Calculated properties

[r2SCAN+rVV10] molybdenum(100)–1L-GaS interface (remark: the sheet didn't stay whole): unrelaxed work of adhesion = 3.90 J/m^2, monolayer–substrate separation = 1.77 Å, contact work function = 3.92 eV, change in vacuum level upon adsorption of the 2D material = 0.946 eV
[r2SCAN+rVV10 with HSE06 band edges] strontium telluride (100) [Fm-3m] deposited on zirconia(11-1) [P21/c]: barrier height for holes going from SrTe to ZrO2 = 2.96 eV, barrier height for electrons going from ZrO2 to SrTe = -0.0457 eV
[r2SCAN+rVV10] niobium nitride (100) [Fm-3m] deposited on ZnO2H2(001) [P212121]: shortest interatomic distance across the interface = 2.10 Å, interface dipole = -0.172 eV
[r2SCAN+rVV10] boron nitride (0001) [P63/mmc] deposited on silicon(111) [Fd-3m], lattice match 2: shortest interatomic distance across the interface = 2.97 Å
[HSE06 with r2SCAN's spin-orbit shift] lanthanum oxybromide/W0.25Mo0.75Te2 bilayer: calculated bandgap of W0.25Mo0.75Te2 = 1.33 eV, calculated bandgap of LaOBr = 5.54 eV
[r2SCAN+rVV10] Ca3SiO(001) [Pnma] deposited on silicon(110) [Fd-3m], lattice match 2: ideal work of separation = 1.83 J/m^2, shortest interatomic distance across the interface = 2.23 Å, interface dipole = -2.72 eV
[r2SCAN+rVV10 with HSE06 band edges] lithium zinc phosphide (110) [F-43m] deposited on Ca3AsN(001) [Pnma], lattice match 2: barrier height for holes going from LiZnP to Ca3AsN = -0.354 eV, barrier height for electrons going from Ca3AsN to LiZnP = -0.132 eV
[r2SCAN+rVV10] rhodium(III) oxide (100) [Pbcn] deposited on lanthanum aluminate (01-12) [R-3c]: shortest interatomic distance across the interface = 1.99 Å
[r2SCAN+rVV10] Fm-3m NaI(100) on F-43m InP(110): ideal work of separation = 0.227 J/m^2, shortest interatomic distance across the interface = 2.90 Å, interface dipole = -0.593 eV
[r2SCAN+rVV10 with HSE06 band edges] aluminum antimonide (110) [F-43m] deposited on CaMg2Sb2(10-11) [P-3m1]: barrier height for holes going from AlSb to CaMg2Sb2 = -0.150 eV, barrier height for electrons going from CaMg2Sb2 to AlSb = 0.230 eV
[r2SCAN+rVV10] P63/mmc BN(0001) on C2/m CuNbO3(111): ideal work of separation = 0.301 J/m^2, shortest interatomic distance across the interface = 2.74 Å, interface dipole = -0.121 eV
[r2SCAN+rVV10 with HSE06 band edges] InGaSb2(112) [P-4m2] [zincblende (110)] deposited on gadolinium oxide (110) [Ia-3] (remark: 4f levels left out): barrier height for holes going from InGaSb2 to Gd2O3 = 2.44 eV, barrier height for electrons going from Gd2O3 to InGaSb2 = -2.84 eV